r²SCAN gives Hf2ZrGeO8 [Cmmm] an E_form of -3.3 eV atom⁻¹.